DFT results

crystal & system & method & remark & zero-point-corrected log10 of the reverse reaction rate in s⁻¹ at 125 °C & zero-point-corrected log10 of the reverse reaction rate in s⁻¹ at 400 °C \\
\hline
Si₂Ge≡Ge• centre near the SiO$_{2}$/relaxed Si$_{0.5}$Ge$_{0.5}$(001) interface & 0.5 Å into the Si0.5Ge0.5 from interface 2, total charge 0, reaction: Ge-H + HF → Ge-F + H2 & r2SCAN + transition-state theory with a kT/h prefactor & one path at one site in one model; the products have a lower arrangement; not checked against measurements & 0.4 & 5.7 \\